First-principles data

crystal, case, theory, remark, result
(1-100) GaN capped with SiO2, "Ga atom (bonded to 1 O at 1.84 Å, 2 N at 2.00 to 2.03 Å and 1 Ga at 2.61 Å; 1.8 Å from the defect's centre; 0.8 Å into the GaN from the interface) at an N vacancy (charge -1; 0.6 Å into the GaN from the interface) in a stack", PBEsol ΔSCF on HSE06 geometries, atoms' shifts narrowly missed their lab check; one small model of the interface, core-level Ga 2p binding-energy shift (relative to the same atom without the defect) -1.07 eV; initial-state part of the Ga 2p shift (relative to the same atom without the defect) -0.56 eV; final-state (screening) part of the Ga 2p shift (relative to the same atom without the defect) -0.51 eV
reaction SiH4* + Cl* → SiH3* + HCl* on Si-terminated PtSi(011) (axes b < a < c) precovered with 6.3 Cl per nm², 1.58 nm² cell, optB88-vdW//rev-vdW-DF2, "the same calculation in rev-vdW-DF2 missed its lab check on clean surfaces' barriers; only an estimate, as no saddle converged", "energy of the transition state less that on the clean surface, both relative to the gas 0.65 eV"